Calculated properties

aqueous-phase [Zn(NO3)3(H2O)3]−, octahedral, singlet, ligand bound by 3 O; ligand, in any protonation state: nitrate
functional: ωB97M-V/SMD//B3LYP-D4 with no outer waters
Wiberg bond order from Zn to the ligand's O: 0.10
Wiberg bond order from Zn to water: 0.12